DFT results

At the r2SCAN+SOC level, orthorhombic Ba₃Ag₈ in Immm (remark: doubtful: it includes the strain energy of another functional's geometry) shows a formation enthalpy of -0.22 eV per atom.

At the SevenNet-l3i5 (machine-learned potential) level, Nb substituting for V in Ta2V3Mo in R-3m (1 in 12) shows a ΔE_sub of 0.41 eV.

According to PBEsol, a (100) slab of CsHSe (slab thickness of about 10 Å, surface indexed in the ordered cell) has a theoretical smallest direct gap of 2.608 eV.

According to r2SCAN-L, neutral V_Ge in tetragonal SrPdRuGe₂ in I4̄m2 (25 atoms per supercell, pure elements as reference) (remark: doubtful: it includes the strain energy of another functional's geometry) has an E_form of 2.44 eV.

According to r2SCAN, I_Se in tetragonal Sc₅PSe₄ in I4/m (site fraction 1/12) has a cell parameter a of 8.693 Å, a lattice constant c of 5.443 Å, a mean distance between the dopant and its 6 nearest neighbours of 2.982 Å and a relative change in mean atomic volume of 2.018 %.

According to PBEsol, neutral V_Au (site 1 of 7) in orthorhombic Pd₃Au₁₃ in Amm2 (32-site supercell, μ_Pd at the Pd-rich limit) has an E_form of 0.80 eV.

According to GW (G0W0 from r2SCAN), monoclinic ordered BaPdSe₀.₅S₁.₅ in Pm has a theoretical bandgap energy of 0.97 eV.

According to HSE06, tetragonal MnFe₄Ni₅ in P4/m has a magnetization M of 1.98 μB per atom.

According to PET-OMat-S (machine-learned potential), neutral V_Sn in monoclinic RhSn₄ in C2/m (30-site supercell, μ_Rh at the Rh-rich limit) (remark: doubtful: the cell, or its vacuum, may be too small for this result) has an E_form of 0.59 eV.

At the BEEF-vdW level, tetragonal NiAu₂In(100) in I4/mmm (8.1 Å thin film) shows a work function of 4.83 eV.

According to r2SCAN+rVV10, tetragonal Ni₇GaAs₂ in I4/mmm has a formation enthalpy of -0.26 eV per atom.

At the PET-OMat-S+D3(BJ) (machine-learned potential) level, triclinic ordered RbPt₂Se₁.₅S₁.₅ in P1 shows a volume per atom of 24.8 Å³ per atom.

At the HSE06 level, rhombohedral LaFe₂Si(112̄0) in R3m (7.8 Å thin film) (remark: doubtful) shows a work function of 3.61 eV.

At the PBEsol level, tetragonal MnFeAl₂(100) in I4̄m2 (5.4 Å thin film) shows a magnetization M of 1.27 μB per atom.

According to PBEsol, a (110) film of Rh5CoAl4 (about 8 Å thick, with Ni for the outermost Al) has an electronic density of states near the Fermi level (within about 0.2 eV) of 1.413 states/eV per atom, a spin polarisation near the Fermi level of -36.83 % and a largest local spin magnetic moment μ_spin of 2.108 μB.

At the PBEsol level, As_N (next to 1 Al, 1 Ge and 2 Mg) in monoclinic MgAl₂GeN₄ in Pm (site fraction 1/16) shows a theoretical largest eigenvalue gap in the neighborhood of the Fermi level of 0.701 eV and a theoretical HOMO-LUMO energy gap ΔEHL of 0.701 eV.